[ωB97M-V//r²SCAN+rVV10] SiMe3Cl adsorbed on Si(100)-(2×1), with one H on each dimer atom, coverage 0.85 × 10¹⁴ cm⁻², molecular state (remark: not checked against measurements): binding energy to the surface (negative if bound) = -0.38 eV
[vdW-DF2] atomic fluorine on Ru(0001) precovered with a monolayer of H at fcc hollow sites, adsorbate density 0.99 nm^-2 (remark: not checked against measurements; at best metastable, as a reacted form is lower in r2SCAN+rVV10): binding energy to the surface (negative if bound) = -2.89 eV, adsorption energy using one-half the total energy of free F2 as the zero = -1.98 eV